Computed values

(0001) face of beta-Si3N4 carrying 6.0 NH2 sites and 6.0 NH sites per nm², loss peak (mostly the bend of NH bonded to two Si) in the infrared difference spectrum (after less before, reacting groups only, field normal to the surface, 20 cm-1 line width) of the step N-H* + Hf(NMe2)4 → N-Hf(NMe2)3* + HNMe2, computational cell 1.5 nm² in area by r2SCAN+rVV10 (remark: not checked against measurements; the product may have lower forms) -> lost infrared intensity, normalised to one cell and quoted for a single line of matching height 14 km/mol